Task: estimate the PET-OMat-S+D3(BJ) (machine-learned potential) result for monoclinic Hf1 Pt1 S4 [P2/m, monoclinic].
Answer: volume 20 Å³/atom

Task: estimate the r²SCAN+D3(BJ) result for rocksalt barium oxide [Fm-3m, cubic].
Answer: volume 21 Å³/atom

Q: What does PBE+D3(BJ) give for orthorhombic Cu2 S2 Se2 W1 [Fmm2, orthorhombic] (under 2 GPa pressure)?
A: The volume is 20 Å³/atom.

Task: estimate the PBEsol result for orthorhombic Fe2 Mn1 Ni6 Pt3 [Pmm2, orthorhombic].
Answer: volume 12 Å³/atom

Task: estimate the PBEsol result for Ga7AlP3As5 [Cm].
Answer: volume 22 Å³/atom

Q: What does SevenNet-0 (machine-learned potential) give for cubic Cs2 I6 Li1 Sb1 [Fm-3m, cubic]?
A: The volume is 45 Å³/atom.

Task: estimate the PET-OMat-S (machine-learned potential) result for monoclinic Mo1 Si4 W1 [P2, monoclinic] (+1% (100) biaxial strain).
Answer: volume 14 Å³/atom

Q: What does PBEsol give for tetragonal Co2 Fe1 Ni1 [P4/mmm, tetragonal]?
A: The volume is 11 Å³/atom.

Q: What does MACE-MPA-0 (machine-learned potential) give for Mg4OSe3 [R3m]?
A: The volume is 23 Å³/atom.

Task: estimate the PBE result for Li4CaMgSn2 [R-3m].
Answer: volume 20 Å³/atom

Q: What does PBEsol give for monoclinic Ge1 Mo2 Si3 Ti2 [Pm, monoclinic] (-0.5% (001) biaxial strain)?
A: The volume is 15 Å³/atom.

Q: What does r²SCAN+D3(BJ) give for trigonal Pt1 S2 Se2 Zr1 [P3m1, trigonal]?
A: The volume is 22 Å³/atom.